{"formula": "ordered In0.5Ga0.5Sb", "sg": "P3m1", "case": "under uniaxial strain of +2% in the [11-20] direction, other dimensions fixed", "xc": "PET-OMat-S (machine-learned potential)", "lowest optical phonon frequency at Γ (imaginary shown as negative) [cm^-1]": 33.37}
{"formula": "PdAgNiIn", "sg": "P3m1", "xc": "PET-OMat-S (machine-learned potential)", "lowest optical phonon frequency at Γ (imaginary shown as negative) [cm^-1]": 65.55}
{"formula": "TaRuRhCo", "sg": "Pmmm", "case": "ε_[010] = -3%, uniaxial", "xc": "PET-OMat-S (machine-learned potential)", "lowest optical phonon frequency at Γ (imaginary shown as negative) [cm^-1]": 127.1}
{"formula": "WSSe", "case": "2D sheet, isotropic in-plane strain of -0.8%", "xc": "PBEsol", "lowest optical phonon frequency at Γ (imaginary shown as negative) [cm^-1]": 202.9}
{"formula": "Ga2S2Te", "sg": "I41md", "case": "+3.6% biaxial strain in the (001) plane", "xc": "PBEsol", "lowest optical phonon frequency at Γ (imaginary shown as negative) [cm^-1]": 40.97, "orientationally averaged electronic relative permittivity εr,∞": 6.577, "mean long-wavelength refractive index": 2.564, "optical anisotropy Δn (ne − no)": -0.136}
{"formula": "ReO3-type WO3", "case": "(001) plane strained biaxially by +0.8%", "xc": "r2SCAN", "lowest optical phonon frequency at Γ (imaginary shown as negative) [cm^-1]": -313.1}
{"formula": "alpha-quartz SiO2", "xc": "PBE", "lowest optical phonon frequency at Γ (imaginary shown as negative) [cm^-1]": 115.5, "orientationally averaged electronic relative permittivity εr,∞": 2.418, "mean long-wavelength refractive index": 1.555, "optical anisotropy Δn (ne − no)": 0.010, "experiment": "electronic permittivity 2.4 (α-quartz), refractive index 1.553 (quartz, at 589.3 nm, 293 K), size of the birefringence 0.009 (quartz (amethyst), single crystal)"}
{"formula": "Lu2Si3O9", "sg": "P63/mcm", "xc": "MACE-MPA-0 (machine-learned potential)", "lowest optical phonon frequency at Γ (imaginary shown as negative) [cm^-1]": 55.95}
{"formula": "ScNbB4", "sg": "Pmmm", "xc": "MACE-MPA-0 (machine-learned potential)", "lowest optical phonon frequency at Γ (imaginary shown as negative) [cm^-1]": 207.8}
{"formula": "TaWO4", "sg": "Cmmm", "xc": "PBE", "lowest optical phonon frequency at Γ (imaginary shown as negative) [cm^-1]": 124.1}
{"formula": "4H-Cu", "xc": "EAM (force field)", "lowest optical phonon frequency at Γ (imaginary shown as negative) [cm^-1]": 67.24}
{"formula": "ZrPtP2Cl2", "sg": "P2/m", "xc": "MACE-MPA-0 (machine-learned potential)", "lowest optical phonon frequency at Γ (imaginary shown as negative) [cm^-1]": -160.3}